DFT results

formula; functional; remark; result
film of largely disordered Mo3Ca on a-Al2O3, interfacial oxygen 7 nm⁻²; r²SCAN; "a learned potential made the glass; this method failed its lab check"; effective work function 3.394 eV
largely disordered Sc3Al on amorphous HfO2 with 2 O/nm² between them; r²SCAN; a learned potential made the glass; "work function of the parted electrode 3.196 eV; unrelaxed work of separation 3.987 J/m²"
a-Si0.6Al0.4O1.1N0.47 on top of 4H-SiC; r²SCAN; a learned potential made the glass; "insulator density 2.559 g/cm³; insulator's optical permittivity 2.725"
monoclinic Ni3Sn4(001)/tetragonal InGaSb2(001) [zincblende (100)]; r2SCAN+rVV10; this method failed a lab check: work of separation; work of separation 1.20 J/m²